DFT results

NaCuSe (space group Cmme), +2% biaxial strain in the (001) plane | r2SCAN (remark: doubtful: it relaxed to a cell whose proportions differ from the given one's by over 8%) | median photon energy of the optical transitions: 5.236 eV | E_strained − E_unstrained: 1.189 meV per atom | mean in-plane normal stress in the tension-positive convention: 0.349 GPa
Cu4Al2InBS8 (space group C2), (001) in-plane biaxial strain of -0.5% | LDA+U | calculated minimum direct energy gap: 1.902 eV
Nb5MoMn4 (space group P4/mmm) | PBEsol | cell volume per atom: 14.4 Å3/atom
Ba5Pt2Sn (space group I4/mcm) | HSE06 | cell volume per atom: 37.5 Å3/atom
Cs3KAg2As2 (space group Pm) | HSE06 | density: 4.612 g cm⁻³ | avg. NN distance rNN: 3.111 angstrom | lattice parameter a: 6.721 angstrom | b: 6.414 angstrom | lattice constant c: 6.993 angstrom | lattice parameter β (conventional cell): 106.3 deg
Ge5S3Se2 (space group Immm) | PBEsol | density: 5.122 g cm⁻³ | avg. NN distance rNN: 2.683 angstrom | lattice parameter a: 3.835 angstrom | b: 5.438 angstrom | lattice constant c: 19.19 angstrom | average distance from the Ge site to its 6 nearest neighbors: 2.715 angstrom
Hf5Ga4 (space group P63/mcm) | MACE-MPA-0 (machine-learned potential) (remark: without LO-TO splitting) | maximum zone-center phonon frequency (no LO-TO splitting): 207 cm⁻¹
Sb4Se3 (space group R-3m) | rev-vdW-DF2 (remark: without LO-TO splitting) | maximum zone-center phonon frequency (no LO-TO splitting): 187 cm⁻¹
Al2LaSi2 (space group P4/mmm) | PBEsol | cell volume per atom: 19.0 Å3/atom
Ru2PtNiAl4 (space group P4mm) | BLYP+SOC | electronic density of states near the Fermi level (within about 0.2 eV): 0.391 states/eV per atom
Hf3ScAs2 (space group P-4m2) | PET-OMat-S (machine-learned potential) | bulk elastic modulus: 119 GPa
CsOsBr6 (space group R-3m) | MACE-MPA-0 (machine-learned potential) (remark: without LO-TO splitting) | maximum zone-center phonon frequency (no LO-TO splitting): 215 cm⁻¹
Pb4CdS5 (space group I4) | r2SCAN | me*: 0.23 m0
TaMoN2 (space group P-6m2) | PBEsol | ΔEf: -0.87 eV/atom
LaScPtCoZn4 (space group Amm2) | HSE06 | electronic density of states near the Fermi level (within about 0.2 eV): 0.394 states/eV per atom
SrLaRu2Ge2 (space group P4mm), sheared by +4.5% between the [100] and [001] axes | r2SCAN | electronic density of states near the Fermi level (within about 0.2 eV): 0.686 states/eV per atom | E_strained − E_unstrained: 3.552 meV per atom | σ_shear: 1.094 GPa
Co3Zn (space group R-3m) | PBEsol | M_orb for the most magnetic atomic species: 0.072 μ_B
Mg2MoInO6 (space group R3), -1% biaxial strain in the (0001) plane | MACE-MPA-0 (machine-learned potential) | E_strained − E_unstrained: 2.018 meV per atom | mean in-plane normal stress in the tension-positive convention: -2.805 GPa
palmierite-type Ba3Nb2O8 (space group R-3m), (0001) in-plane biaxial strain of -0.5% | revTPSS | me*: 0.43 m0
Al3B3N4As2 (space group P3m1), (0001) in-plane biaxial strain of -1% | LDA | calculated band gap: 0.00 eV
CrAu3 (space group I4/mmm) | HSE06 | calculated band gap: 0.00 eV
TiPtO4 (space group Cmmm) | SCAN+rVV10 | cell volume per atom: 10.6 Å3/atom
Ag2Al2S3Te (space group C2) | PBE0 | calculated band gap: 3.29 eV
PdAu4 (space group Immm) | vdW-DF-cx | ΔEf: -0.04 eV/atom